DFT results

When the point defect Cd_Zn in monoclinic Ti3Zn2O8 (C2/m, monoclinic) (1 in 4) is calculated with HSE06 hybrid DFT, the a-axis lattice constant is 10.58 Å, the length of lattice vector b is 6.001 Å, the c lattice constant is 5.068 Å, the average distance from the dopant site to its 4 nearest neighbors is 2.220 Å and the change in cell volume per atom is 2.725 %.
We ran r2SCAN meta-GGA on the point defect Al_Pd in high-pressure cubic palladium(II) fluoride (1 in 8) and found that its a-axis lattice constant is 5.265 Å, its average distance from the dopant site to its 6 nearest neighbors is 1.826 Å and its change in cell volume per atom is -1.530 %.
We ran DFT (PBEsol) on tetragonal Ni2CeGe2 (I4/mmm, tetragonal) and found that its a-axis lattice constant is 4.082 Å and its c lattice constant is 9.624 Å. In the lab, it shows a = 4.15, c = 9.854 Å (ThCr2Si2 type).
When S substituting for As in zinc-blende InAs (F-43m) (1 in 16) is calculated with r2SCAN meta-GGA, the a-axis lattice constant is 6.120 Å, the average distance from the dopant site to its 4 nearest neighbors is 2.677 Å and the change in cell volume per atom is 0.646 %.